First-principles data

When NaLiCr2Se4 [Imma] is calculated with DFT (r2SCAN), the formation energy is -1.08 eV per atom.
We ran r²SCAN+U on YInMo2O8 [P-3m1] and found that its pressure derivative of the band gap is -293 meV/GPa, its computed band gap volume deformation potential is 9.14 eV, its computed a$_V$ (lowest direct gap) is 9.14 eV and its B is 31.2 GPa.